Computed values

| crystal | symmetry | system | theory | remark | result |
|---|---|---|---|---|---|
| Na2BeB2O5 | C2/c, No. 15 | hole carriers | HSE06+SOC | The holes are so heavy that they may hop rather than move in bands, which the calculation assumes | S at carrier concentration 1e+18 cm⁻³ and T = 600 K 846 uV/K; S at carrier concentration 1e+19 cm⁻³ and T = 600 K 648 uV/K; S at carrier concentration 1e+20 cm⁻³ and T = 600 K 450 uV/K; S at carrier concentration 1e+21 cm⁻³ and T = 600 K 251 uV/K |
| BaAuSe3 | P2_1/m, No. 11 | negative charge carriers (e⁻) | r2SCAN+SOC | The undoped crystal's own electrons and holes change the coefficient by 10 μV/K or more up to 10²¹ per cm³ at 300 K, up to 10²¹ at 600 K and up to 10²¹ at 900 K, and the second set's often at heavier doping and lower temperature too. Those values, of which some even have their sign reversed, hang on the overlap, and on giving electrons and holes the same relaxation time. r2SCAN can close a real gap. HSE06 gives these bands no gap | S at carrier concentration 1e+20 cm⁻³ and T = 600 K 1 uV/K; S at carrier concentration 1e+21 cm⁻³ and T = 600 K 5 uV/K |
| SiAs4Te7 | P-3m1, No. 164 | negative charge carriers (e⁻) | HSE06+SOC | - | S at carrier concentration 1e+18 cm⁻³ and T = 600 K -62 uV/K; S at carrier concentration 1e+19 cm⁻³ and T = 600 K -145 uV/K |
| Pt3In2 | P6_3/mmc, No. 194 | negative charge carriers (e⁻) | r2SCAN+SOC | The undoped crystal's own electrons and holes change the coefficient by 10 μV/K or more up to 10²¹ per cm³ at 300 K, up to 10²¹ at 600 K and up to 10²¹ at 900 K, and the second set's often at heavier doping and lower temperature too. Those values, of which some even have their sign reversed, hang on the overlap, and on giving electrons and holes the same relaxation time | S at carrier concentration 1e+19 cm⁻³ and T = 600 K -1 uV/K |
| Zn3BeTe4 | I-42m, No. 121 | negative charge carriers (e⁻) | HSE06+SOC | - | S at carrier concentration 1e+18 cm⁻³ and T = 600 K -622 uV/K; S at carrier concentration 1e+19 cm⁻³ and T = 600 K -426 uV/K; S at carrier concentration 1e+20 cm⁻³ and T = 600 K -246 uV/K; S at carrier concentration 1e+21 cm⁻³ and T = 600 K -109 uV/K |
| BiF5 | I4/m, No. 87 | hole carriers | HSE06+SOC | The holes are so heavy that they may hop rather than move in bands, which the calculation assumes | S at carrier concentration 1e+18 cm⁻³ and T = 600 K 890 uV/K; S at carrier concentration 1e+19 cm⁻³ and T = 600 K 691 uV/K; S at carrier concentration 1e+20 cm⁻³ and T = 600 K 493 uV/K; S at carrier concentration 1e+21 cm⁻³ and T = 600 K 293 uV/K |
| CdO | P3m1, No. 156 | hole carriers | HSE06+SOC | - | S at carrier concentration 1e+18 cm⁻³ and T = 600 K 723 uV/K; S at carrier concentration 1e+19 cm⁻³ and T = 600 K 525 uV/K; S at carrier concentration 1e+20 cm⁻³ and T = 600 K 330 uV/K; S at carrier concentration 1e+21 cm⁻³ and T = 600 K 158 uV/K |
| Ge2As2Te5 | P-3m1, No. 164 | negative charge carriers (e⁻) | r2SCAN+SOC | The undoped crystal's own electrons and holes change the coefficient by 10 μV/K or more up to 10¹⁸ per cm³ at 300 K, up to 10¹⁹ at 600 K and up to 10²⁰ at 900 K, and the second set's often at heavier doping and lower temperature too. Those values, of which some even have their sign reversed, hang on the gap, and on giving electrons and holes the same relaxation time. r2SCAN usually makes a gap too narrow. HSE06 gives these bands a gap of 0.37 eV | S at carrier concentration 1e+18 cm⁻³ and T = 600 K 8 uV/K |
| nevskite (BiSe) | - | hole carriers | r2SCAN+SOC | The undoped crystal's own electrons and holes change the coefficient by 10 μV/K or more up to 10²⁰ per cm³ at 300 K, up to 10²⁰ at 600 K and up to 10²¹ at 900 K, and the second set's often at heavier doping and lower temperature too. Those values, of which some even have their sign reversed, hang on the overlap, and on giving electrons and holes the same relaxation time. r2SCAN can close a real gap. HSE06 gives these bands no gap | S at carrier concentration 1e+20 cm⁻³ and T = 600 K -1 uV/K |
| C8H10CdK2N2 | C2/c, No. 15 | negative charge carriers (e⁻) | r2SCAN+SOC | - | S at carrier concentration 1e+21 cm⁻³ and T = 600 K -150 uV/K |
| AuTe2Cl | Cmcm | holes | HSE06+SOC | - | S at carrier concentration 1e+18 cm⁻³ and T = 600 K 9 uV/K |
| stannite Cu2ZnSnSe4 | - | hole carriers | HSE06+SOC | - | S at carrier concentration 1e+18 cm⁻³ and T = 600 K 585 uV/K; S at carrier concentration 1e+19 cm⁻³ and T = 600 K 407 uV/K; S at carrier concentration 1e+20 cm⁻³ and T = 600 K 225 uV/K; S at carrier concentration 1e+21 cm⁻³ and T = 600 K 99 uV/K |
| BaAgBiTe3 | P21/m | electrons | HSE06+SOC | - | S at carrier concentration 1e+21 cm⁻³ and T = 600 K -19 uV/K |
| ZnO | P63mc | electrons | r2SCAN+SOC | - | S at carrier concentration 1e+20 cm⁻³ and T = 600 K -62 uV/K |
| Cs2LiVS4 | Fddd, No. 70 | negative charge carriers (e⁻) | HSE06+SOC | - | S at carrier concentration 1e+18 cm⁻³ and T = 600 K -659 uV/K; S at carrier concentration 1e+19 cm⁻³ and T = 600 K -462 uV/K; S at carrier concentration 1e+20 cm⁻³ and T = 600 K -270 uV/K; S at carrier concentration 1e+21 cm⁻³ and T = 600 K -120 uV/K |
| Sr2Al6O11 | Pnnm, No. 58 | hole carriers | HSE06+SOC | The holes are so heavy that they may hop rather than move in bands, which the calculation assumes | S at carrier concentration 1e+18 cm⁻³ and T = 600 K 711 uV/K; S at carrier concentration 1e+19 cm⁻³ and T = 600 K 513 uV/K; S at carrier concentration 1e+20 cm⁻³ and T = 600 K 312 uV/K; S at carrier concentration 1e+21 cm⁻³ and T = 600 K 96 uV/K |
| YZnGe | P6_3/mmc, No. 194 | hole carriers | r2SCAN+SOC | The undoped crystal's own electrons and holes change the coefficient by 10 μV/K or more up to 10²¹ per cm³ at 300 K, up to 10²¹ at 600 K and up to 10²¹ at 900 K, and the second set's often at heavier doping and lower temperature too. Those values, of which some even have their sign reversed, hang on the overlap, and on giving electrons and holes the same relaxation time. r2SCAN can close a real gap. HSE06 gives these bands no gap | S at carrier concentration 1e+20 cm⁻³ and T = 600 K -15 uV/K |
| SiC | P6_3mc, No. 186 | hole carriers | r2SCAN+SOC | - | S at carrier concentration 1e+18 cm⁻³ and T = 600 K 690 uV/K; S at carrier concentration 1e+19 cm⁻³ and T = 600 K 492 uV/K; S at carrier concentration 1e+20 cm⁻³ and T = 600 K 296 uV/K |
| C3H3KO3 | P2_1/c, No. 14 | negative charge carriers (e⁻) | r2SCAN+SOC | - | S at carrier concentration 1e+18 cm⁻³ and T = 600 K -719 uV/K; S at carrier concentration 1e+19 cm⁻³ and T = 600 K -520 uV/K; S at carrier concentration 1e+20 cm⁻³ and T = 600 K -322 uV/K; S at carrier concentration 1e+21 cm⁻³ and T = 600 K -135 uV/K |
| ThCr2B6 | Immm, No. 71 | hole carriers | HSE06+SOC | - | S at carrier concentration 1e+18 cm⁻³ and T = 600 K 10 uV/K; S at carrier concentration 1e+19 cm⁻³ and T = 600 K 10 uV/K; S at carrier concentration 1e+20 cm⁻³ and T = 600 K 10 uV/K; S at carrier concentration 1e+21 cm⁻³ and T = 600 K 9 uV/K |
| BaNiN3 | C2/m, No. 12 | negative charge carriers (e⁻) | HSE06+SOC | - | S at carrier concentration 1e+18 cm⁻³ and T = 600 K -751 uV/K; S at carrier concentration 1e+19 cm⁻³ and T = 600 K -552 uV/K; S at carrier concentration 1e+20 cm⁻³ and T = 600 K -355 uV/K; S at carrier concentration 1e+21 cm⁻³ and T = 600 K -166 uV/K |
| Sr3AlHO4 | I4/mcm, No. 140 | negative charge carriers (e⁻) | HSE06+SOC | - | S at carrier concentration 1e+18 cm⁻³ and T = 600 K -765 uV/K; S at carrier concentration 1e+19 cm⁻³ and T = 600 K -567 uV/K; S at carrier concentration 1e+20 cm⁻³ and T = 600 K -369 uV/K; S at carrier concentration 1e+21 cm⁻³ and T = 600 K -176 uV/K |
| CaSO4·2H2O gypsum | - | hole carriers | HSE06+SOC | The holes are so heavy that they may hop rather than move in bands, which the calculation assumes | S at carrier concentration 1e+18 cm⁻³ and T = 600 K 874 uV/K; S at carrier concentration 1e+19 cm⁻³ and T = 600 K 676 uV/K; S at carrier concentration 1e+20 cm⁻³ and T = 600 K 477 uV/K; S at carrier concentration 1e+21 cm⁻³ and T = 600 K 279 uV/K |
| Cs2CdFe(CN)6 | Fm-3m, No. 225 | negative charge carriers (e⁻) | HSE06+SOC | - | S at carrier concentration 1e+18 cm⁻³ and T = 600 K -514 uV/K; S at carrier concentration 1e+19 cm⁻³ and T = 600 K -318 uV/K; S at carrier concentration 1e+20 cm⁻³ and T = 600 K -140 uV/K; S at carrier concentration 1e+21 cm⁻³ and T = 600 K -92 uV/K |